Q: What does r2SCAN give for Y2CS (P63/mmc, #194)?
A: The heat of formation is -1.57 eV atom⁻¹.

Q: What does PBEsol give for a neutral arsenic-on-manganese antisite in Mn2BaAs2O (P4/mmm, #123) (24 atoms per supercell)?
A: The average outward displacement of the defect's nearest neighbors is 0.103 angstrom and the maximum host-atom displacement Δr_max is 0.103 angstrom.

Task: estimate the HSE06 result for a neutral Ti vacancy (site 3 of 4) in ZrTi4NbN6 (P3m1) (48-atom cell) (remark: doubtful: the cells may differ in a second way, such as a distortion that only some of them made, so their differences needn't come from the stated change).
Answer: electronic DOS in a window of about ±0.4 eV centered on the Fermi energy 0.290 states/eV per atom

Task: estimate the r2SCAN result for InHf4C2As (P-6m2, #187).
Answer: electronic DOS in a window of about ±0.2 eV centered on the Fermi energy 0.364 states/eV per atom

Q: What does PET-MAD-S 1.6 (machine-learned potential) give for the (010) surface of Sc6Se2S3 (C2/m, #12) (film thickness 11.0 Å)?
A: The specific surface energy is 1.08 J/m2.

Q: What does HSE06 give for a substitutional gold impurity at the aluminum site (site 1 of 2) in SrAl4O7 (strontium dialuminate) (C2/c, #15) (substituted fraction x = 1/8)?
A: The unit-cell edge length a is 13.40 angstrom, the b-axis length is 9.151 angstrom, the lattice parameter c is 5.523 angstrom, the mean dopant-site bond length (CN = 4) is 2.023 angstrom and the relative variation of the volume per atom is 1.661 %.

Q: What does r2SCAN+SOC give for the (110) surface of intermetallic Ni3Cu (P4/mmm, #123) (film thickness 3.5 Å)?
A: The net magnetization is 0.52 μB per atom.

Q: What does r2SCAN give for the (11-20) surface of intermetallic Co3PtNi2 (P3m1, #156) (film thickness 5.1 Å)?
A: The net magnetization is 1.32 μB per atom.